Simulation summary

Q: What does BEEF-vdW give for B-Ta2O5 (space group C2/c) (-1% biaxial strain in the (100) plane)?
A: The calculated band gap is 3.24 eV.
As measured, unstrained Ta2O5 (phase not stated) has a band gap of 4.0 eV (approximate).